DFT results

Within HSE06 hybrid DFT, amorphous gallium zinc oxide (Ga:Zn = 2:1 in atomic ratio) with interstitial fluorine (site where it relaxes to a fluoride ion in the -1 charge state, F coordinated to Ga (1.89 Å) and Zn (2.16 Å), Fermi level at the CBM, relative to ½F$_{2}$) (remark: a learned potential made the glass; not checked against measurements; one site in one model) is found to have a formation energy (charge -1) of -3.29 eV. SiH$_{3}$* on Ni/Si-terminated NiSi(111) precovered with 8.6 CO/nm² (simulation cell of 1.16 nm² in the surface plane) was studied in r²SCAN+rVV10//rev-vdW-DF2 (remark: the same calculation in rev-vdW-DF2 missed its lab check on clean surfaces; the surface itself rearranges; the layer rearranges into a higher form than its reference, and a lower one may exist), where its formation energy (against SiH4(g) and H2(g)) equals -0.37 eV and its change in adsorption energy from the clean surface (positive if weaker) equals 0.60 eV. COOH(ads) on Ru(10-15) at a preadsorbed TMM coverage of 2.2 nm⁻² (1.35 nm² cell, tmm: trimethylenemethane) was studied in r²SCAN+rVV10//rev-vdW-DF2 (remark: the same calculation in rev-vdW-DF2 missed its lab check on clean surfaces; the layer rearranges into a lower form than its reference; the search may have missed a lower arrangement of the layer), where its formation energy (against H2O(g), CH4(g) and H2(g)) equals 1.00 eV and its change in adsorption energy from the clean surface (positive if weaker) equals 0.13 eV. interstitial oxygen near the interface between HfO$_{2}$ and Si(001) (0.9 Å into the Si from interface 2, the lower (001) face of Si against HfO2, bonded to 2 Si at charge 0, bonded to 2 Si at charge -2, Fermi level at the VBM of Si, against O2 molecules) was studied in HISS (remark: one site in one model; its rebonding leaves an atom further out short of a bond; not checked against measurements), where its formation energy (charge -1) equals 0.26 eV. CHCN on the (101) face of Al/Cu-terminated θ-CuAl$_{2}$ was studied in r²SCAN+rVV10//rev-vdW-DF2 (remark: the same calculation in rev-vdW-DF2 missed its lab check), where its formation energy (against CH4(g), NH3(g) and H2(g)) equals 3.36 eV. Rh(C2H4)2Cp adsorbed on Rh(211) precovered with 7.3 CO per nm² (simulation cell of 1.78 nm² in the surface plane) was studied in r²SCAN+rVV10//rev-vdW-DF2 (remark: the same calculation in rev-vdW-DF2 missed its lab check on clean surfaces; the slab's lower magnetic state isn't used), where its formation energy (against Rh(C2H4)2Cp(g)) equals -2.22 eV and its change in adsorption energy from the clean surface (positive if weaker) equals 1.28 eV. SiH2CH3 adsorbed on Si-terminated tetragonal MoSi2(112) precovered with 16.9 F per nm² (1.24 nm² cell) was studied in rev-vdW-DF2 (remark: this method missed its lab check on clean surfaces; the surface itself rearranges; the layer rearranges into a higher form than its reference, and a lower one may exist; an adsorbed state may be short-lived; the layer has a lower arrangement that the search missed; may include a further rebuilding of the surface), where its formation energy (against CH4(g), SiH4(g) and H2(g)) equals 0.61 eV and its change in adsorption energy from the clean surface (positive if weaker) equals 1.24 eV. CH$_{2}$CHO adsorbed on the Pt (111) facet was studied in RPBE//rev-vdW-DF2 (remark: the same calculation in rev-vdW-DF2 missed its lab check), where its formation energy (against CH4(g), H2O(g) and H2(g)) equals 3.23 eV. Within r²SCAN+rVV10//rev-vdW-DF2, CH$_{3}$CHI on Cl/Ir(111) at an Cl precoverage of 7.8 atoms/nm² (simulation cell of 1.03 nm² in the surface plane) (remark: the same calculation in rev-vdW-DF2 missed its lab check on clean surfaces; the search may have missed a lower arrangement of the layer) is found to have a formation energy (against CH4(g), HI(g) and H2(g)) of 1.74 eV. the nitrogen-on-oxygen substitutional defect in amorphous indium-gallium-zinc oxide (In:Ga:Zn molar ratio of 2:2:1) (site: O, original coordination: 2 Ga (1.85, 1.86 Å) + 1 In (2.25 Å), Fermi level: CBM, reference states: ½N$_{2}$ and ½O$_{2}$) was studied in r2SCAN meta-GGA (remark: a learned potential made the glass; not checked against measurements, and a related check on crystals missed; one site in one model), where its formation energy (charge +1) equals 4.99 eV. Within r2SCAN meta-GGA, an Al vacancy near the interface of a Si$_{3}$N$_{4}$ layer on the polar faces of Al$_{0.25}$Ga$_{0.75}$N (5.8 Å into the Al0.25Ga0.75N from interface 1, the metal face, (0001), of Al0.25Ga0.75N against Si3N4, at a site bonded to 4 N, Fermi level at the VBM of Al0.25Ga0.75N, against fcc Al) (remark: one site in one model; a broken-symmetry spin state; not checked against measurements) is found to have a formation energy (charge +1) of 9.91 eV. Within HSE06 hybrid DFT, interstitial hydrogen near the SiO$_{2}$-on-Si$_{0.5}$Ge$_{0.5}$(001) interface, Si$_{0.5}$Ge$_{0.5}$ strained to Si (0.6 Å into the amorphous SiO2 from interface 1, bonded to 1 Si at charge +1, bonded to 1 Si at charge -1, Fermi level at the VBM of Si0.5Ge0.5, against H2 molecules) (remark: one site in one model; includes a wider rearrangement of the stack; its rebonding leaves an atom further out short of a bond; not checked against measurements) is found to have a formation energy (charge 0) of 0.39 eV and a formation energy (charge -1) of 1.09 eV. Within HSE06 hybrid DFT, interstitial O near the interface of SiO2 on 4H-SiC(11-20) (7.4 Å into the 4H-SiC from interface 2, bonded to 1 C + 2 Si at charge +2, bonded to 4 Si at charge -2, Fermi level at the VBM of 4H-SiC, against O2 molecules) (remark: one site in one model; its depth differs with its charge; not checked against measurements) is found to have a formation energy (charge -2) of 6.16 eV. amorphous indium zinc oxide (In:Zn = 1:1 in atomic ratio) with interstitial oxygen (at a site where it rests at charge 0 as a peroxide ion, with O bonded to Zn at 1.99 Å, Zn at 2.16 Å, In at 2.21 Å, and O bonded to Zn at 2.12 Å, Zn at 2.19 Å, In at 2.30 Å, Fermi level at the conduction band minimum, against ½O2) was studied in HSE06 hybrid DFT (remark: a learned potential made the glass; not checked against measurements, and a related check on crystals missed; one site in one model; includes a lasting rearrangement of the glass), where its formation energy (charge -2) equals -0.41 eV. Within r²SCAN+rVV10//rev-vdW-DF2, atomic H adsorbed on Si-terminated TaSi2(10-12) precovered with 7.9 CH3O per nm² (1.53 nm² cell) (remark: the same calculation in rev-vdW-DF2 missed its lab check on clean surfaces; the surface itself rearranges; the layer rearranges into a lower form than its reference; the layer has a lower arrangement that the search missed; the search may have missed a lower arrangement of the layer; may include a further rebuilding of the surface) is found to have a formation energy (against H2(g)) of -0.47 eV and a change in adsorption energy from the clean surface (positive if weaker) of -0.01 eV. Within r²SCAN+rVV10//rev-vdW-DF2, atomic Rh adsorbed on Si-terminated MnP-type RhSi(011) (axes b < a < c) precovered with 7.6 Cl per nm² (simulation cell of 1.58 nm² in the surface plane) (remark: the same calculation in rev-vdW-DF2 missed its lab check on clean surfaces; the surface itself rearranges) is found to have a formation energy (against Rh(s)) of 0.22 eV and a change in adsorption energy from the clean surface (positive if weaker) of -0.54 eV.